DFT results

Crystal, Symmetry, Functional, Result, experiment
Hf1 O4 Zr1, P-1, r2SCAN, crystal density 7.92 g/cc; E_coh 7.67 eV atom⁻¹, -
Br1 Cu1 O2 Sr2, R-3m, r2SCAN+rVV10, crystal density 4.43 g/cc; E_coh 4.83 eV atom⁻¹, -
fluorite CdF2, Fm-3m, r2SCAN, crystal density 6.39 g/cc; ΔE vs. competing phases -860 meV atom⁻¹; E_coh 3.44 eV atom⁻¹, "density 6.33 g/cm³ (298 K), cohesive energy 3.32 eV per atom (heats of formation)"
Cl12 F12 K5 Li1 Sc6, P2_1, r2SCAN, crystal density 2.36 g/cc; ΔE vs. competing phases 15 meV atom⁻¹; E_coh 4.74 eV atom⁻¹, -
Ba1 Cu6 Th2, P6/mmm, r2SCAN, crystal density 8.59 g/cc; E_coh 4.26 eV atom⁻¹; electronic DOS g(EF) 0.50 per eV per atom, -
Li1 Mg1 Pd1 Sn1, F-43m, r2SCAN+rVV10, crystal density 6.38 g/cc; ΔE vs. competing phases -57 meV atom⁻¹; E_coh 3.44 eV atom⁻¹; electronic DOS g(EF) 0.26 per eV per atom, -
Mg1 Se4 Sn1 Zn1, I-4, r2SCAN+rVV10, crystal density 4.73 g/cc; ΔE vs. competing phases 51 meV atom⁻¹; E_coh 3.34 eV atom⁻¹, -
YAgO2, R-3m, r2SCAN, crystal density 5.76 g/cc; ΔE vs. competing phases -6 meV atom⁻¹; E_coh 5.65 eV atom⁻¹, -
Pt5Ga, P63/mcm, r2SCAN, crystal density 19.10 g/cc; ΔE vs. competing phases 84 meV atom⁻¹; E_coh 5.44 eV atom⁻¹; electronic DOS g(EF) 1.00 per eV per atom, -
B2 Ir1, P6_3/mmc, r2SCAN+rVV10, crystal density 12.54 g/cc; E_coh 6.79 eV atom⁻¹; electronic DOS g(EF) 0.37 per eV per atom, -
ScGeSbO6, P312, r2SCAN, crystal density 5.58 g/cc; ΔE vs. competing phases 23 meV atom⁻¹; E_coh 5.34 eV atom⁻¹, -
K1 Mg1 P1, P4/nmm, r2SCAN+rVV10, crystal density 2.13 g/cc; E_coh 2.91 eV atom⁻¹, -